Simulation summary

the gas-phase conversion of ReCl5 to Re(HCOO)Cl4 via protonolysis by HCOOH with release of HCl was studied in PW6B95-D3(BJ)//ωB97X-D3(BJ) (remark: the same calculation in ωB97M-V missed its lab check on transition metals' reaction enthalpies; strong spin-orbit coupling is left out), where its enthalpy of reaction at 298 K equals 4.6 kJ/mol.
the gas-phase reaction Ta(NtBu)(NMe2)3 + NH3 → Ta(NtBu)(NH2)(NMe2)2 + HNMe2 was studied in ωB97M(2)//PBE0-D3(BJ) (remark: not checked against measurements), where its reaction enthalpy at 298 K equals 12.9 kJ/mol.
the gas-phase protolysis Ti(OH)3Br + H2O → Ti(OH)4 + HBr was studied in CCSD(T)//ωB97X-D3(BJ) (remark: the same calculation in ωB97M-V missed its lab check on transition metals' reaction enthalpies), where its enthalpy of reaction at 298 K equals 34.9 kJ/mol.
Within ωB97M-V//ωB97X-D3(BJ), the gas-phase protolysis SiI2(OCH3)2 + HI → SiI3OCH3 + CH3OH is found to have an enthalpy of reaction at 298 K of 47.7 kJ/mol, a Gibbs free energy of reaction at 100 °C and 1 bar of 38.6 kJ/mol, a Gibbs free energy of reaction at 200 °C and 1 bar of 36.3 kJ/mol, a Gibbs free energy of reaction at 300 °C and 1 bar of 34.0 kJ/mol and a Gibbs free energy of reaction at 400 °C and 1 bar of 31.8 kJ/mol.
gas-phase abstraction from Ti(CH3)Cl3 by NH2 to form Ti(CH2)Cl3 and NH3 was studied in ωB97M-V//ωB97X-D3(BJ) (remark: this method missed its lab check on transition metals' reaction enthalpies), where its enthalpy of reaction at 298 K equals -31.6 kJ/mol, its Gibbs free energy of reaction at 100 °C and 1 bar equals -40.5 kJ/mol, its Gibbs free energy of reaction at 200 °C and 1 bar equals -42.4 kJ/mol, its Gibbs free energy of reaction at 300 °C and 1 bar equals -44.3 kJ/mol and its Gibbs free energy of reaction at 400 °C and 1 bar equals -46.0 kJ/mol.
Within r2SCAN-D4//ωB97X-D3(BJ), the gas-phase protolysis Ni(Me-amd)2 + HI → Ni(Me-amd)I + HMe-amd (HMe-amd: N,N'-dimethylacetamidine, Me-amd: N,N'-dimethylacetamidinate) (remark: the same calculation in ωB97M-V missed its lab check on transition metals' reaction enthalpies) is found to have an enthalpy of reaction at 298 K of -36.0 kJ/mol.
the gas-phase oxidative addition of HF to RhCl(PF3) to form RhHClF(PF3) was studied in CCSD(T)//ωB97X-D3(BJ) (remark: the same calculation in ωB97M-V missed its lab check on transition metals' reaction enthalpies), where its enthalpy of reaction at 298 K equals -49.9 kJ/mol.
the gas-phase conversion of WCl5 to WBrCl4 via protonolysis by HBr with release of HCl was studied in PBE0-D3(BJ)//ωB97X-D3(BJ) (remark: the same calculation in ωB97M-V missed its lab check on transition metals' reaction enthalpies; strong spin-orbit coupling is left out), where its enthalpy of reaction at 298 K equals -5.9 kJ/mol.
the exchange reaction Rh(CH2CHCH2)(CO)2(g) + In(CH3)3(g) → Rh(CH3)(CO)2(g) + In(CH2CHCH2)(CH3)2(g) was studied in r2SCAN-D4//ωB97X-D3(BJ) (remark: not checked against measurements), where its enthalpy of reaction at 298 K equals 157.2 kJ/mol.
Within PBE0-D3(BJ)//ωB97X-D3(BJ), the exchange reaction TiHBr3(g) + SiH4(g) → TiH2Br2(g) + SiH3Br(g) (remark: not checked against measurements) is found to have an enthalpy of reaction at 298 K of 116.0 kJ/mol.
Within ωB97M-V//ωB97X-D3(BJ), the gas-phase ligand exchange Hf(N(CH3)2)4 + AlH(CH3)2 → HfH(N(CH3)2)3 + Al(N(CH3)2)(CH3)2 (remark: not checked against measurements) is found to have an enthalpy of reaction at 298 K of -4.2 kJ/mol, a Gibbs free energy of reaction at 100 °C and 1 bar of 0.7 kJ/mol, a Gibbs free energy of reaction at 200 °C and 1 bar of 0.9 kJ/mol, a Gibbs free energy of reaction at 300 °C and 1 bar of 0.8 kJ/mol and a Gibbs free energy of reaction at 400 °C and 1 bar of 0.6 kJ/mol.
the gas-phase ligand exchange WO2Cl2 + Al(N(CH3)2)3 → WO2(N(CH3)2)Cl + Al(N(CH3)2)2Cl was studied in PBE0-D3(BJ)//ωB97X-D3(BJ) (remark: not checked against measurements), where its enthalpy of reaction at 298 K equals -75.7 kJ/mol.
Within ωB97M-V//ωB97X-D3(BJ), the gas-phase abstraction Sn(N(CH3)2)4 + CH3 → Sn(CH3NCH2)(N(CH3)2)3 + CH4 is found to have an enthalpy of reaction at 298 K of -64.6 kJ/mol, a Gibbs free energy of reaction at 100 °C and 1 bar of -70.6 kJ/mol, a Gibbs free energy of reaction at 200 °C and 1 bar of -72.2 kJ/mol, a Gibbs free energy of reaction at 300 °C and 1 bar of -73.8 kJ/mol and a Gibbs free energy of reaction at 400 °C and 1 bar of -75.3 kJ/mol.
Within CCSD(T)//ωB97X-D3(BJ), the gas-phase ligand exchange MoI4 + SiH2Cl2 → MoHI3 + SiHCl2I (remark: not checked against measurements) is found to have an enthalpy of reaction at 298 K of 58.9 kJ/mol.
Within ωB97M-V//ωB97X-D3(BJ), the gas-phase reaction of TaBr5 with (CH3)2NNH2 to form Ta(CH3N(CH3)NH)Br4 by proton transfer and HBr elimination (remark: this method missed its lab check on transition metals' reaction enthalpies) is found to have an enthalpy of reaction at 298 K of -41.8 kJ/mol, a Gibbs free energy of reaction at 100 °C and 1 bar of -32.9 kJ/mol, a Gibbs free energy of reaction at 200 °C and 1 bar of -30.6 kJ/mol, a Gibbs free energy of reaction at 300 °C and 1 bar of -28.6 kJ/mol and a Gibbs free energy of reaction at 400 °C and 1 bar of -26.6 kJ/mol.
the gas-phase ligand exchange Ni(CH2CHCH2)Cp + SiH2I2 → NiCpI + SiH2ICH2CHCH2 was studied in r2SCAN-D4//ωB97X-D3(BJ) (remark: not checked against measurements), where its enthalpy of reaction at 298 K equals 11.8 kJ/mol.
Within PBE0-D3(BJ)//ωB97X-D3(BJ), the gas-phase abstraction Ru(CH3)Cp(CO)2 + CH3 → Ru(CH2)Cp(CO)2 + CH4 (remark: the same calculation in ωB97M-V missed its lab check on transition metals' reaction enthalpies) is found to have an enthalpy of reaction at 298 K of -23.7 kJ/mol.
Within r2SCAN-D4//PBE0-D3(BJ), the gas-phase reaction CHCCHCCO → CHCCHC + CO (remark: not checked against measurements; a species has a lower, rearranged form) is found to have a reaction enthalpy at 298 K of 410.2 kJ/mol.
Within r2SCAN-D4//ωB97X-D3(BJ), the gas-phase conversion of GeH3OCH3 to GeH2(OCH3)2 via protonolysis by CH3OH with release of H2 is found to have an enthalpy of reaction at 298 K of -41.9 kJ/mol.
Within PBE0-D3(BJ)//ωB97X-D3(BJ), the exchange reaction NbI5(g) + SiH2Cl2(g) → NbHI4(g) + SiHCl2I(g) (remark: not checked against measurements) is found to have an enthalpy of reaction at 298 K of 6.1 kJ/mol.
the gas-phase ligand exchange AlF3 + SiCl(CH3)3 → AlClF2 + SiF(CH3)3 was studied in PBE0-D3(BJ)//ωB97X-D3(BJ) (remark: not checked against measurements), where its enthalpy of reaction at 298 K equals -14.4 kJ/mol.
Within ωB97M-V//ωB97X-D3(BJ), the exchange reaction RhCl3(g) + Ga(CH3)3(g) → Rh(CH3)Cl2(g) + Ga(CH3)2Cl(g) (remark: not checked against measurements; a ground state's spin is unsure) is found to have an enthalpy of reaction at 298 K of -141.0 kJ/mol, a Gibbs free energy of reaction at 100 °C and 1 bar of -146.4 kJ/mol, a Gibbs free energy of reaction at 200 °C and 1 bar of -148.2 kJ/mol, a Gibbs free energy of reaction at 300 °C and 1 bar of -150.0 kJ/mol and a Gibbs free energy of reaction at 400 °C and 1 bar of -151.8 kJ/mol.
the gas-phase reaction Mo(MeCp)(CO)(NO) + Si(NH2)(OSiH3)3 → MoH(NHSi(OSiH3)3)(MeCp)(CO)(NO) (second reactant: a molecular model of an amino group on oxide; surface modeled: silicon oxynitride) was studied in PW6B95-D3(BJ)//ωB97X-D3(BJ) (remark: not checked against measurements; the path may end in a higher isomer of the product), where its enthalpy of reaction at 298 K equals -89.6 kJ/mol.
Within PW6B95-D3(BJ)//ωB97X-D3(BJ), the gas-phase ligand exchange GeH4 + SiCl4 → GeH3Cl + SiHCl3 (remark: not checked against measurements) is found to have an enthalpy of reaction at 298 K of 19.9 kJ/mol.
Within r2SCAN-D4//ωB97X-D3(BJ), the gas-phase conversion of In(OH)2F to In(OH)3 via protonolysis by H2O with release of HF is found to have an enthalpy of reaction at 298 K of 33.7 kJ/mol.
the gas-phase ligand exchange TaH3(CH3O)2 + AlH3 → TaH4(CH3O) + AlH2(CH3O) was studied in PBE0-D3(BJ)//ωB97X-D3(BJ) (remark: not checked against measurements), where its enthalpy of reaction at 298 K equals 72.0 kJ/mol.
the gas-phase protolysis SnCl2 + HN(CH3)2 → Sn(N(CH3)2)Cl + HCl was studied in PBE0-D3(BJ)//ωB97X-D3(BJ), where its enthalpy of reaction at 298 K equals 72.9 kJ/mol.
the gas-phase conversion of SnCl3I to SnCl2I2 via protonolysis by HI with release of HCl was studied in r2SCAN-D4//ωB97X-D3(BJ), where its enthalpy of reaction at 298 K equals -20.6 kJ/mol.
Within PW6B95-D3(BJ)//ωB97X-D3(BJ), the gas-phase conversion of SiF3CH3 to SiF4 via protonolysis by HF with release of CH4 is found to have an enthalpy of reaction at 298 K of -128.1 kJ/mol.
the exchange reaction Ti(CH3)Cl3(g) + AlI3(g) → Ti(CH3)Cl2I(g) + AlClI2(g) was studied in PW6B95-D3(BJ)//ωB97X-D3(BJ) (remark: not checked against measurements), where its enthalpy of reaction at 298 K equals 3.6 kJ/mol.
Within r2SCAN-D4//ωB97X-D3(BJ), the gas-phase conversion of Sn(CH3O)2(CH3)2 to Sn(CH3O)3(CH3) via protonolysis by CH3OH with release of CH4 is found to have an enthalpy of reaction at 298 K of -49.4 kJ/mol.
Within CCSD(T)//ωB97X-D3(BJ), the gas-phase ligand exchange BH(CH3)2 + BH3 → BH2CH3 + BH2CH3 (remark: not checked against measurements) is found to have an enthalpy of reaction at 298 K of 0.8 kJ/mol.